First-principles data

Within transition-state theory on r2SCAN+rVV10, the reaction Ga-O-H* + Sn(NMe2)4 → Ga-O-Sn(NMe2)3* + HNMe2 (next cycle's ligand exchange; following O-H* + GaMe3 → O-GaMe2* + CH4 and then O-GaMe2* + H2O → O-GaMe(OH)* + CH4 and then O-GaMe(OH)* + H2O → O-Ga(OH)2* + CH4; the grafted Ga is bonded to one O and one OH of the surface) on α-cristobalite SiO2(101) with 4.9 single silanols per nm² (1.63 nm² cell) (remark: this method missed its lab check on barriers; a barrierless path may exist; a lower path may exist; the products lie above the transition state; the starting surface has a lower form) is found to have a base-10 log of the elementary-step rate constant, in s⁻¹, from the adsorbed initial state at 100 °C of 9.2, a base-10 log of the elementary-step rate constant, in s⁻¹, from the adsorbed initial state at 200 °C of 10.0, a base-10 log of the elementary-step rate constant, in s⁻¹, from the adsorbed initial state at 300 °C of 10.6 and a base-10 log of the elementary-step rate constant, in s⁻¹, from the adsorbed initial state at 400 °C of 11.0. The reaction S-H* + ZnEt2 → S-ZnEt* + C2H6 (first ligand exchange) on Ge(100)-(2×1), with one SH and one H on each dimer, and every SH on the same side of the row (1.28 nm² cell) was studied in transition-state theory on ωB97M-V//r2SCAN+rVV10 with a CCSD(T) cluster correction (remark: r2SCAN+rVV10 missed its lab check on barriers), where its log10[k(100 °C)/s⁻¹], starting from the adsorbed state equals 3.2, its log10[k(200 °C)/s⁻¹], starting from the adsorbed state equals 5.1, its log10[k(300 °C)/s⁻¹], starting from the adsorbed state equals 6.4 and its log10[k(400 °C)/s⁻¹], starting from the adsorbed state equals 7.3. Within transition-state theory on rev-vdW-DF2//r2SCAN+rVV10, the ligand transfer F* + SiCl(CH3)3 → Cl* + SiF(CH3)3, which hands Cl to a top Hf atom (originally bonded to 5 F and 1 O) on amorphous HfO2 with 6.7 F per nm² (1.19 nm² cell) (remark: r2SCAN+rVV10 missed its lab check on barriers; one patch of a glass that a learned potential made; the barrier may be largely the molecule's release from another site; the surface is metastable, as it has a lower form) is found to have a log10 of the kinetic constant in s⁻¹ for the adsorbed molecule passing over the barrier at 150 °C of 0.7, a log10 of the kinetic constant in s⁻¹ for the adsorbed molecule passing over the barrier at 250 °C of 2.9 and a log10 of the kinetic constant in s⁻¹ for the adsorbed molecule passing over the barrier at 350 °C of 4.4. The reaction O-H* + WF6 → O-WF5* + HF (first ligand exchange) on hydroxylated (111) surface of bixbyite-type In2O3, bearing 3.4 bridging OH groups per square nanometre (1.78 nm² cell) was studied in transition-state theory on ωB97M-V//r2SCAN+rVV10 (remark: r2SCAN+rVV10 missed its lab check on barriers; other bonds change too; the products lie above the transition state), where its log10[k(100 °C)/s⁻¹], starting from the adsorbed state equals 0.1, its log10[k(200 °C)/s⁻¹], starting from the adsorbed state equals 2.8, its log10[k(300 °C)/s⁻¹], starting from the adsorbed state equals 4.6 and its log10[k(400 °C)/s⁻¹], starting from the adsorbed state equals 5.8.